DFT results

| formula | system | functional | remark | energy change on moving the solute from a substitutional site in bulk Cu to the segregation site [eV] |
|---|---|---|---|---|
| S at the fcc Cu Σ5 (310)[001] symmetric tilt GB | one solute per 0.81 nm² of GB, occupying the Cu site that is most compressed | r2SCAN | this method missed its lab check | -0.88 |